We ran r2SCAN+rVV10 on Pt2SnBi3 in Pm and found that its electronic density of states N(EF) with SO coupling is 0.27 per eV per atom.